Computed values

compound  space group  case  functional  remark  result
bare Pt(111)  -  one impact of a neutral 4 eV Xe atom, incident at 45° from the normal, on a line that passes 0.89 Å from Pt at the top and 1.11 Å from Pt at the top, slab at 0 K, depths below the host's highest atom, negative above it  r²SCAN molecular dynamics  one trajectory, not a mean  E_kin of the slab at 1.3 fs 0.00 eV; E_kin of the slab at 27.2 fs 0.00 eV; E_kin of the slab at 53.6 fs 0.00 eV; E_kin of the slab at 80.1 fs 0.00 eV; E_kin of the slab at 107.2 fs 0.01 eV; E_kin of the slab at 136.4 fs 0.14 eV
tungsten cluster (n = 6) on a bare monoclinic-phase ZrO2(-111) substrate  -  unreacted with the surface  r²SCAN+rVV10  this method missed its lab check; rests on an intact structure that is metastable against reacting with the surface  energy of the heaped or upright form relative to the flat-lying form -1.52 eV
In-Ga-Zn oxide (amorphous, 1:4:1 metal atomic ratio)  -  In atom (bonded to 4 O; 3.16 Å from the defect) at interstitial H (charge +1; as a hydroxyl; nearest metals Ga at 2.4 Å, Ga at 2.4 Å, Ga at 2.8 Å, Zn at 3.0 Å and Ga at 3.1 Å)  LAK on r²SCAN geometries  such values missed their lab check, which had only other elements; a learned potential made the glass  ¹¹⁵In nuclear quadrupole coupling constant (C_Q) 233 MHz
gaseous GaEt2  -  name: diethylgallium  binary-encounter-Bethe (BEB) theory on G0W0 levels//ωB97X-D3(BJ)  not checked against measurements  electron-impact TICS at 8 eV 0.193 Å²; electron-impact TICS at 10 eV 0.671 Å²; electron-impact TICS at 12 eV 1.27 Å²; electron-impact TICS at 15 eV 3.02 Å²; electron-impact TICS at 20 eV 6.72 Å²; electron-impact TICS at 30 eV 11.7 Å²
aqueous cleavage of the Si-O bond of Si(CH3)2-O in the ring Si(CH3)2O(SiH2O) (a cluster model of a low-k organosilicate) by water  -  3 additional explicit water molecules, pure water, associative mechanism  LC-ωPBE-D3(BJ)/SMD//B3LYP-D4  this method missed its lab check; the change with temperature is unreliable  log10(k_Eyring/s⁻¹) per bond at 80 °C in pure water 3.2; log10(k_Eyring/s⁻¹) per bond at 160 °C in pure water 3.4
interstitial O in amorphous In-Zn oxide (In:Zn = 5:1)  -  at a site where it rests at charge 0 as a peroxide ion, with O bonded to In at 2.31 Å, In at 2.36 Å, In at 2.42 Å, and O bonded to Zn at 2.06 Å, In at 2.20 Å, In at 2.39 Å  r2SCAN meta-GGA  a learned potential made the glass; not checked against measurements, and a related check on crystals missed; a single hole may be bound too weakly; one site in one model; a lower form of another sort isn't counted  effective electron–electron correlation energy U -0.56 eV
clean (100)-oriented MgO surface  -  C atom (bonded to 3 H and N; one of 4 alike) of intact adsorbed Hf(NEtMe)4, surface coverage 0.71 nm⁻²  r²SCAN ΔSCF on r²SCAN+rVV10 geometries  its lab check passed, but had no case like this  EB(C 1s) (adsorbate-free surface E_vac = 0, calibrated to one experimental line) 289.91 eV
monoclinic HfO2  P21/c  C on O's site next to La on Hf's site, on the O site with 4 Hf neighbours at a mean 2.20 Å, net spin 0 μB at charge -1 and 1 μB at charge -2, in a metastable form at charge -2  r²SCAN + one-dimensional multiphonon theory with HSE06 coupling  a lower electronic state was found; such values missed their lab check badly, and real capture can be far faster  direct multiphonon electron capture cross-section at 300 K, charge state -1 8.2e-19 cm²
SiI2 on Ru/Si-terminated RuSi(110) (CsCl type) with 10.3 Si/nm² precoverage  -  periodic surface cell of 0.97 square nanometres  r²SCAN+rVV10//rev-vdW-DF2  the same calculation in rev-vdW-DF2 missed its lab check on clean surfaces  binding energy to the surface (negative if bound) -3.25 eV
low-cristobalite SiO2(101) with 4.9 single silanol groups per square nanometre  -  reaction O-Zr(NMe2)3* + O → O-Zr(NMe2)2(NMeCH2)* + OH (hydrogen abstraction by a radical; following O-H* + Zr(NMe2)4 → O-Zr(NMe2)3* + HNMe2; the grafted Zr is bonded to one O and one OH of the surface), 1.63 nm² simulation cell  HSE06-D3(BJ)//r²SCAN+rVV10  not checked against measurements; the starting surface has a lower form  reaction energy ΔE, separated reactants → separated products, at the most favorable site found -0.65 eV
elementary step NH3* → NH2* + H* on the Al/Cu-terminated η2-CuAl(001) surface, with cell axes ordered b < c < a  -  -  r²SCAN+rVV10//rev-vdW-DF2  not checked against measurements  energy change of the surface reaction, each species adsorbed on its own -0.20 eV
In-Ga-Zn oxide (amorphous, 2:1:1 metal atomic ratio)  -  O atom (bonded to 3 In; 2.47 Å from the defect) at an O vacancy holding two H (charge 0; as two H on metals; the missing O was bonded to 1 In, 2 Ga and 1 Zn; nearest metals Ga at 1.7 Å, Zn at 1.8 Å, In at 2.2 Å, Ga at 3.1 Å and In at 3.7 Å)  r2SCAN meta-GGA  not checked against measurements; a learned potential made the glass; with the core hole its sign may differ  initial-state O 1s core-level binding energy shift relative to the O average in the defect-free film -0.53 eV; initial-state O 1s core-level binding energy shift relative to the same atom in the defect-free structure -0.43 eV
neutral Si–N bond hydrolysis in SiF3–N(CH3)SiH3 (SiCN cluster model) in water  -  3 additional explicit water molecules, pure water, associative mechanism  ωB97M-V/SMD//B3LYP-D4  this method missed its lab check; ωB97M-V's Si-N barriers are far below those from measured etch rates  maximum Gibbs energy rise from the reactants or any minimum to a later transition state at 25 °C 40.9 kJ mol⁻¹; log10(k_Eyring/s⁻¹) per bond at 25 °C in pure water 5.6
amorphous Ga2O3 (a-Ga2O3)  -  Ga atom (with a share of the trapped electrons; neighbours O at 1.90, 1.90 and 1.91 Å; nearest metal Ga at 2.41 Å; 1.65 Å from the defect) at an O vacancy holding one H (charge -1; as H on metal; the missing O was bonded to 3 Ga; nearest metals Ga at 1.7 Å, Ga at 1.7 Å, Ga at 2.0 Å, Ga at 3.3 Å and Ga at 3.3 Å)  r2SCAN meta-GGA  a learned potential made the glass; metals trap two of the electrons  defect-induced increase in the s-electron population of the atom's sphere 0.15
gas-phase reaction SiH2(N(CH3)2)(NH2) + NH3 → SiH(N(CH3)2)(NH2)2 + H2  -  -  transition-state theory with Eckart tunneling on CCSD(T)//ωB97X-D3(BJ)  the same calculation in ωB97M-V missed its lab check on rates  base-10 logarithm of the limiting high-pressure rate constant k∞ in cm³ molecule⁻¹ s⁻¹ at 100 °C -33.8; base-10 logarithm of the limiting high-pressure rate constant k∞ in cm³ molecule⁻¹ s⁻¹ at 200 °C -29.8; base-10 logarithm of the limiting high-pressure rate constant k∞ in cm³ molecule⁻¹ s⁻¹ at 300 °C -27.2; base-10 logarithm of the limiting high-pressure rate constant k∞ in cm³ molecule⁻¹ s⁻¹ at 400 °C -25.2
amorphous Ga-Zn oxide (Ga:Zn = 5:1)  -  O atom (neighbours Ga at 1.84 Å (which has 4 O), Ga at 1.89 Å (4 O), Ga at 1.92 Å (4 O); 2.33 Å from the defect) at an O vacancy (charge +2; the missing O was bonded to 3 Ga; nearest metals Ga at 1.9 Å, Ga at 2.2 Å, Ga at 2.3 Å, Ga at 3.0 Å and Ga at 3.5 Å)  LAK on r²SCAN geometries  such values missed their lab check; a learned potential made the glass  NQCC C_Q for ¹⁷O 6.00 MHz; quadrupolar asymmetry 0.56